First-principles data

When Y6RuO12 [R-3, rhombohedral] is calculated with r2SCAN meta-GGA, the elongation of the equilibrium shape is 1, the flatness of the equilibrium shape is 1.07, the share of the equilibrium shape on its main form of face is 72 %, the mean surface energy of the equilibrium shape is 0.89 J/m², the formation energy of a 5 nm particle is -3.172 eV per atom and the sphericity of the equilibrium shape is 0.845. We ran r2SCAN meta-GGA on the (0001) surface of Ba3NiO4 [R-3c] and found that its adsorption energy of H on an anion is -1.07 eV. When the (001) surface of LaNiRuGe2 [I-4m2] is calculated with learned potential, on a structure that it relaxed and DFT didn't, the adsorption energy of CO by a learned potential, on a structure that it relaxed and DFT didn't is -0.55 eV. When CsCl-type scandium monoantimonide(211) is calculated with r2SCAN+rVV10 (remark: perhaps lowered by a distortion), the surface energy is 0.52 J/m2. When Ag4SnSe5(210) [P21/c, monoclinic] is calculated with r2SCAN+rVV10 (remark: perhaps lowered by a distortion), the surface energy is 0.39 J/m2. When Lu11Y12PdO24(O2)12 [Cm] is calculated with r2SCAN meta-GGA, the bulk modulus is 163 GPa. When Ti4N(010) [Cmmm, orthorhombic] is calculated with r2SCAN+rVV10, the work function is 3.96 eV. When RbZnCl3 [P21, monoclinic] is calculated with r2SCAN meta-GGA, the computed least direct gap is 5.22 eV.